Crystal & Symmetry & System & Method & Remark & Result \\
\hline
MgO & Fm-3m & Al on Mg's site next to B on Mg's site, in its lowest form at each charge & r²SCAN & not checked against measurements & lowest principal value of the force dipole tensor at defect charge q = +2, Fermi level at the top of the valence band (positive when it dilates the crystal) -3.5 eV; elastic dipole P$_{mid}$ (intermediate eigenvalue, positive for outward expansion of the crystal), charge +2, E$_F$ = VBM -1.0 eV; elastic dipole tensor, max. principal value (q = +2, E$_F$ at VBM, > 0 for expansion) 4.7 eV \\
amorphous In-Ga oxide (In:Ga = 1:1) & - & O atom (bonded to 1 In and 2 Ga at 1.81 to 2.13 Å), defect-free, quenched sample 8 & r²SCAN with semicore states & such values missed their lab check; a learned potential made the glass & C_Q (e²qQ/h) of ¹⁷O 5.96 MHz \\
zinc-blende GaAs & F-43m & Ga on As's site, net spin 1 μB at charge -1 and 0 μB at charge -2 & r²SCAN & such values missed their lab check & emission bandwidth at 0 K for electron capture by a center of charge -1 0.15 eV; luminescence band width at 0 K for capture of a hole by the defect with charge -2 0.11 eV \\
the reaction 5 Ti(N(CH3)2)4(g) + 6 SiH3Cl(g) → Ti5Si3(s) + 3 SiH2Cl2(g) + 20 CH3NCH2(g) + 16 H2(g) & - & - & RPBE//rev-vdW-DF2 & this method missed its lab check, putting depositions too far uphill & reaction energy (electronic) 21.51 eV; reaction free energy at 200 °C with each gas at 1 bar -0.20 eV; reaction free energy at 300 °C with each gas at 1 bar -3.99 eV; reaction free energy at 400 °C with each gas at 1 bar -7.81 eV \\